DFT results

Q: What does r2SCAN give for a neutral B interstitial in ThIr2Si2 (space group P4/nmm) (30-atom cell)?
A: The greatest distance moved by any host atom is 0.325 Å.

Q: What does PBEsol give for a C<sub>N</sub> center (site 6 of 8) in ordered Si<sub>0.5</sub>Ge<sub>2.5</sub>N<sub>4</sub> (space group #9) (1 in 16)?
A: The cell length a is 8.198 Å, the lattice parameter b is 14.11 Å, the unit-cell parameter c is 5.900 Å, the mean distance between the dopant and its 3 nearest neighbours is 1.897 Å and the per-atom volume change ΔV/V<sub>0</sub> is 0.789 %.

Q: What does PET-OMat-S (machine-learned potential) give for a Cu<sub>Co</sub> center in CaCo<sub>2</sub>As<sub>2</sub> (space group #139) (1 in 10)?
A: The substitutional energy is 0.52 eV.

Q: What does r2SCAN give for NbO(110) (space group #221) (7.9 Å film)?
A: The density of states N(E) averaged over approximately E<sub>F</sub> ± 0.2 eV is 0.653 states/eV per atom.

Task: estimate the rev-vdW-DF2 result for W4Te3SSe4 (space group Pm).
Answer: ΔH<sub>f</sub> -0.40 eV per atom

Task: estimate the PET-MAD-S 1.6+D3(BJ) (machine-learned potential) result for CdTiCl<sub>6</sub> (space group #5).
Answer: bulk modulus B 15 GPa

Task: estimate the PBEsol result for TlInS2-II (space group R-3m).
Answer: cell length a 3.842 Å and unit-cell parameter c 21.96 Å
When it is measured, a = 3.83, c = 22.23 Å (α-NaFeO2 type, normal conditions, quenched high-pressure phase).

Q: What does r2SCAN give for a P<sub>O</sub> center (next to 2 Ti) in Ba<sub>2</sub>TiNbO<sub>6</sub> (space group #65) (1 in 18)?
A: The substitutional energy is 6.10 eV.

Q: What does PBE give for ordered Ga<sub>0.5</sub>Al<sub>0.5</sub>As<sub>0.5</sub>Sb<sub>0.5</sub>(11-20) (space group #156) (6.3 Å film)?
A: The ionization energy is 5.06 eV.

Task: estimate the PBEsol result for SbAs<sub>3</sub> (space group #160).
Answer: calculated electronic band gap 0.00 eV

Task: estimate the LDA result for Sc2AlInN4 (space group Pmmm).
Answer: bulk modulus B 223 GPa

Task: estimate the PET-OMat-S (machine-learned potential) result for a neutral V<sub>Al</sub> center (site 4 of 6) in Al<sub>3</sub>PAs<sub>2</sub> (space group #8) (36-atom cell, from the pure elements).
Answer: E<sub>f</sub> 4.31 eV

Task: estimate the r2SCAN result for ordered In<sub>0.4</sub>Ga<sub>0.6</sub>As (space group #8).
Answer: cell length a 7.155 Å, lattice parameter b 4.133 Å and unit-cell parameter c 17.08 Å

Task: estimate the revPBE result for Ta<sub>2</sub>BP(11-20) (space group #166) (8.3 Å film).
Answer: electron work function 4.14 eV

Q: What does PBE+D3(BJ) give for Sn2PtS4Se2 (space group P3m1)?
A: The cell length a is 3.697 Å and the unit-cell parameter c is 16.53 Å.

Task: estimate the PET-OMAD-S (machine-learned potential) result for an In<sub>Al</sub> center (next to 12 Al) in CuAl<sub>3</sub> (space group #123) (1 in 24).
Answer: substitutional energy 0.69 eV

Task: estimate the PBEsol result for a neutral V<sub>N</sub> center (site 2 of 2) in β-Ge<sub>3</sub>N<sub>4</sub> (28-atom cell, N-rich).
Answer: E<sub>f</sub> 2.93 eV

Task: estimate the LDA result for a neutral V<sub>Se</sub> center (site 4 of 4) in a sheet of GeSb<sub>2</sub>Se<sub>4</sub> (28-atom cell) (remark: doubtful).
Answer: ionization energy 4.90 eV

Task: estimate the PBEsol result for a neutral Ir<sub>Ti</sub> center in TiRuIrAl (space group #35) (under +3.6% of biaxial strain in the (110) plane, 32-atom cell) (remark: doubtful).
Answer: net spin magnetisation per cell 0.366 Bohr magnetons and largest on-site spin moment 0.088 Bohr magnetons

Task: estimate the HSE06 result for Pb<sub>4</sub>CdSTe<sub>4</sub> (space group #160).
Answer: calculated smallest valence-to-conduction band gap at the same k-point 1.103 eV

Q: What does PBE give for C49 TiSi<sub>2</sub>(001) (8.9 Å film)?
A: The electron work function is 4.31 eV.
Measurements on TiSi2 (Fddd) find a work function of 4 eV (approximate mid-value of reported values).

Task: estimate the PBEsol result for CrSi<sub>2</sub>(110) (space group #139) (10.8 Å film) (remark: doubtful).
Answer: electron work function 4.31 eV
Experimentally, CrSi2 (P6222) has a work function of 3.78 eV.

Q: What does MACE-MPA-0 (machine-learned potential) give for WC-type NbN(11-20) (8.7 Å film)?
A: The surface energy per unit area is 2.39 J/m².

Q: What does PBE give for fcc Al(111) (18.7 Å film)?
A: The average nearest-neighbour interatomic distance is 2.853 Å, the vertical distance between the film's topmost and bottommost nuclei is 16.46 Å and the minimum nearest-neighbour distance is 2.853 Å.

Q: What does r2SCAN give for PdPtGeSi (space group #6) (remark: doubtful: it includes the strain energy of another functional's geometry)?
A: The ΔE<sub>mix</sub> vs. Pmc21 Pt<sub>2</sub>GeSi and Pmc21 Pd<sub>2</sub>GeSi is -12.67 meV per atom.

Q: What does PBE give for the (100) surface of W3Ge2Si4 (space group Fmm2) (9.2 Å film)?
A: The density of states N(E) averaged over approximately E<sub>F</sub> ± 0.2 eV is 0.561 states/eV per atom.

Q: What does PBEsol give for a neutral V<sub>O</sub> center (site 1 of 6) in ordered Hf<sub>0.25</sub>Zr<sub>0.75</sub>O<sub>2</sub> (space group #25) (24-atom cell)?
A: The calculated max. energy gap near E<sub>F</sub> is 2.611 eV and the calculated energy gap between occupied and unoccupied states is 0.974 eV.

Q: What does optB86b-vdW give for laurionite-type HPbOBr(100) (10.9 Å film)?
A: The ionization energy is 6.69 eV.

Task: estimate the PBE result for ordered Cu<sub>2</sub>Sb<sub>0.5</sub>As<sub>0.5</sub> (space group #99) (under +2.25% of biaxial strain in the (001) plane).
Answer: density of states N(E) averaged over approximately E<sub>F</sub> ± 0.4 eV 0.325 states/eV per atom

Task: estimate the PBEsol result for W substituting for Ti in Ta2TiMoC2 (space group P3m1) (1 in 4).
Answer: substitutional energy 0.44 eV

Q: What does PBE give for the (010) surface of PtNiGe2 (space group Pmc21) (17.9 Å film)?
A: The electron work function is 4.68 eV.

Q: What does SevenNet-l3i5 (machine-learned potential) give for LuZrPtAu<sub>3</sub> (space group #8)?
A: The G<sub>Hill</sub> is 35.56 GPa, the Hill-averaged Young's modulus is 97.68 GPa and the highest Gamma-point phonon wavenumber of the calculated cell is 175.0 cm-1.